Ga3B5N4As4 [Cm], point defect Ga_{As}^0 (site 3 of 4), supercell size: 32 atoms
functional: rMS-RPBEl
density of states within about 0.4 eV of the Fermi level: 0.093 states/eV per atom

GeSeTe [P3m1], freestanding sheet, 3 monolayers
functional: r2SCAN+D3(BJ)
remark: doubtful
work function: 5.3 eV

Ga2Al3O8 [C2/m], (100) facet, 9.0 Å thick
functional: r2SCAN+D3(BJ)
density of states within about 0.2 eV of the Fermi level: 0.591 states/eV per atom

In4Ga2P3As3 [Pm], point defect V_{In}^0 (site 3 of 4), 24-atom simulation cell, with respect to the elemental phases
functional: PBEsol
remark: doubtful
formation energy: 2.7 eV

Zr2Pt2GaSb [I-42d]
functional: r2SCAN
volume: 21 Å³/atom

SrZn2GeSi [I4mm], neutral Sr vacancy, 25-atom cell, from the pure elements
functional: OFR2
remark: doubtful: it includes the strain energy of another functional's geometry
formation energy: 2.8 eV

TiCu6Al6 [C2/m], point defect V_{Cu}^0 (site 1 of 2), supercell size: 26 atoms
functional: LDA
density of states within about 0.4 eV of the Fermi level: 0.351 states/eV per atom

Ta2RuSi2 [C2/m], (001) facet, 7.9 Å thick
functional: r2SCAN
mean distance to the nearest neighbour: 2.457 Å
distance between the film's outermost nuclei: 6.533 Å
shortest distance between two atoms: 2.268 Å

ScAu [Pm-3m], Y substituting for Sc, 1 in 16
functional: SevenNet-l3i5 (machine-learned potential)
substitution energy: -0.1 eV

MgLa4Ru [F-43m], Mn substituting for Ru, 1 in 4
functional: BEEF-vdW
remark: doubtful: the moment doesn't fit the electron count, so bands are partly filled on this k-mesh
calculated gap between filled and empty levels: 0.000 eV

TiFeO4 [I-4m2], point defect Os_{Fe}, 1 in every 5 substituted
functional: rVV10
remark: doubtful
density of states within about 0.4 eV of the Fermi level: 0.442 states/eV per atom
spin polarisation near the Fermi level: -56.90 %
net spin moment of the cell: 11.91 μB
largest spin moment on one atom: 2.786 μB

PtSnTe [Pca21], neutral Sn vacancy, 24-atom cell
functional: LDA
density of states within about 0.4 eV of the Fermi level: 0.303 states/eV per atom

Ni2Zr3Ge4 [C2/m], (010) facet, 8.0 Å thick
functional: HSEsol
remark: doubtful: it includes the strain energy of another functional's geometry
surface energy: 1.8 J/m2

Pd2NiSb6 [P-31m], (10-10) facet, 22.9 Å thick
functional: HSE06
work function: 4.7 eV

Ni8N [Fm-3m], (111) facet, 8.2 Å thick
functional: r2SCAN+rVV10
density of states within about 0.2 eV of the Fermi level: 1.148 states/eV per atom
spin polarisation near the Fermi level: -61.28 %
largest spin moment on one atom: 0.981 μB

MgCdTi2N4 [Pc]
functional: r2SCAN
remark: doubtful: the cell and its end members may not have kept one structure
energy of mixing from CdTiN2 and MgTiN2 in the Pna21 structure: 23.09 meV/atom

Rh5Sn [Cmmm], point defect V_{Sn}^0, supercell size: 36 atoms, chemical potential limit: Rh-rich
functional: r2SCAN
formation energy: 2.3 eV

NbMo3S4Se4 [Pmm2], point defect Cl_{S} (next to 3 Mo), 1 in every 16 substituted
functional: HSE06+D3(BJ)
density of states within about 0.4 eV of the Fermi level: 0.200 states/eV per atom

YGe [Pnma], (100) surface, 3.9 Å film
functional: HSEsol
work function: 2.7 eV

Mg3IrZn8 [Cm], point defect V_{Zn}^0 (site 3 of 4), supercell size: 36 atoms
functional: r2SCAN+SOC
remark: doubtful: a label or description may not fit the structure that was computed
density of states within about 0.4 eV of the Fermi level: 0.233 states/eV per atom

MnFe2Ge, (110)-cut slab, thickness t ≈ 8 Å
functional: PBEsol
net magnetic moment: 1.6 μB/atom

Ta2W3S9Se [R3m], point defect V_{S}^0 (site 5 of 9), supercell size: 45 atoms
functional: optB88-vdW
density of states within about 0.4 eV of the Fermi level: 0.255 states/eV per atom

Sb2Se2Te [R-3m]
functional: HSE06+D3(BJ)
calculated widest gap near the Fermi level: 0.715 eV
calculated gap between filled and empty levels: 0.715 eV

KGeNO [Pca21], (100) facet, 8.6 Å thick
functional: r2SCAN
ionization energy: 4.9 eV